{"compound": "Ni4S", "space_group": "P-421c", "method": "DFT-PBEsol", "formation energy [eV/atom]": -0.21}
{"compound": "SnHfSi2O7", "space_group": "C2, #5", "method": "DFT-r2SCAN", "formation energy [eV/atom]": -2.87}